Calculated properties

Crystal & System & Theory & Remark & Net spin moment (charge state +1) [μB] & Length of the C atom's shortest bond, to N (charge state +1) [Å] & Intrinsic atomic orbital (IAO) charge of the C atom (charge state +1) [e] & Largest Hirshfeld spin of one atom, on N (charge state +1) [μB] \\
\hline
interstitial C near the interface of nitrided SiO2 on 4H-SiC(11-20) & 0.9 Å into the 4H-SiC from interface 2, bonded to 1 O at charge +2, bonded to 1 N + 3 Si at charge -2 & HSE06 & one site in one model & 1 & 1.209 & -0.23 & 0.47 \\